DFT results

DFT-PBEsol predicts that substitutional Mo on the Cd site (MoCd) in tetragonal CdIn2O4 [I41/amd, tetragonal] (1 in 4) (remark: doubtful: the moment doesn't fit the electron count, so bands are partly filled on this k-mesh) has a net spin moment of the cell of 2.111 μB and a largest spin moment on one atom of 1.096 μB.
DFT-PBEsol gives a neutral Ge vacancy (VGe) in a sheet of GeS (32-atom cell) a net spin moment of the cell of 2 μB and a largest spin moment on one atom of 0.223 μB.
BEEF-vdW gives substitutional Bi on the Te site (Bi_Te) (site 6 of 7) in trigonal Mo3VSeTe7 [P3m1, trigonal] (1 in 21) a net spin moment of the cell of 4 μB and a largest spin moment on one atom of 1.269 μB.
r2SCAN+rVV10 gives a neutral In vacancy (VIn) in tetragonal LiCuIn2Se4 [I-42m, tetragonal] (32-atom cell) (remark: doubtful: the moment doesn't fit the electron count, so bands are partly filled on this k-mesh) a net spin moment of the cell of 2.862 μB and a largest spin moment on one atom of 0.226 μB.
r2SCAN+D3(BJ)-ATM gives substitutional Sn on the Li site (SnLi) in ilmenite LiNbO3 (1 in 8) a net spin moment of the cell of 1 μB and a largest spin moment on one atom of 0.334 μB.
DFT-r2SCAN gives substitutional Pb on the In site (PbIn) (site 1 of 2) in monoclinic HgIn2Se2Te2 [C2, monoclinic] (1 in 10) (remark: doubtful: the moment doesn't fit the electron count, so bands are partly filled on this k-mesh) a net spin moment of the cell of 0.500 μB and a largest spin moment on one atom of 0.078 μB.
DFT-r2SCAN predicts that substitutional vanadium on the Ta site (13-fold site) in a sheet of Ta2S (25% V) (remark: doubtful: the moment doesn't fit the electron count, so bands are partly filled on this k-mesh) has a net spin moment of the cell of 1.245 μB and a largest spin moment on one atom of 1.278 μB.
rVV10 predicts that a neutral H vacancy in YHBr2 [R3m] (28-atom cell) has a net spin moment of the cell of 1 μB and a largest spin moment on one atom of 0.083 μB.
r2SCAN+D3(BJ) predicts that Ca substituting for La (4-fold site) in La3NbO7 [Cmcm] (16.7% Ca) has a net spin moment of the cell of 1 μB and a largest spin moment on one atom of 0.140 μB.
mTASK predicts that Ag substituting for Ge in pyrite-type GeN2 [Pa-3] (1 in 16) has a net spin moment of the cell of 1 μB and a largest spin moment on one atom of 0.296 μB.
DFT-PBEsol gives a neutral Cu interstitial in ScMnF5 [C2/c] (28-atom cell) a net spin moment of the cell of 19 μB and a largest spin moment on one atom of 4.292 μB.
DFT-PBEsol predicts that a neutral Mg vacancy (VMg) (6-fold site) in monoclinic Mg4TiSiO8 [C2/m, monoclinic] (28-atom cell) has a net spin moment of the cell of 2 μB and a largest spin moment on one atom of 0.329 μB.
DFT-r2SCAN predicts that Te substituting for S in RbCrS2O8 [P-3] (1 in 6) has a net spin moment of the cell of 9 μB and a largest spin moment on one atom of 2.537 μB.
PBEsol+D3 predicts that substitutional Te on the Sb site (TeSb) in monoclinic Rb2SnSb2 [C2/c, monoclinic] (1 in 12) has a net spin moment of the cell of 0.962 μB and a largest spin moment on one atom of 0.171 μB.
DFT-PBEsol gives N substituting for O in Cs2MoOCl5 [I4mm] (1 in 4) a net spin moment of the cell of 3 μB and a largest spin moment on one atom of 0.433 μB.
AM05 predicts that substitutional Sn on the Al site (SnAl) in hexagonal BeLa3AlS7 [P63, hexagonal] (1 in 4) has a net spin moment of the cell of 1.002 μB and a largest spin moment on one atom of 0.252 μB.